Calculated properties

PBEsol+D3(BJ) predicts that orthorhombic CsNaMg2SbAs in Imm2 (remark: doubtful: it includes the strain energy of another functional's geometry) has a ΔE_mix vs. P4mm CsNaMg2Sb2 and P4mm CsNaMg2As2 of 8.153 meV atom⁻¹.